DFT results

With PBE, we obtain for α-Al2O3 [R-3c] a calculated direct gap Eg^dir of 5.85 eV. Measurements on it find a band gap of 8.8 eV (α (sapphire)).
With r2SCAN, we obtain for RbGe3NbO9 [P-6c2] a ρ of 4.05 g/cm3, an energy relative to competing phases of 10 meV/atom and an E_coh of 5.32 eV/atom.
With r2SCAN+rVV10, we obtain for Fe2CdSe4 [P222] a volume per atom of 26.0 Å³/atom.
With PBE, we obtain for Au2Ca2Cs [I4/mmm] a formation enthalpy of -0.44 eV/atom.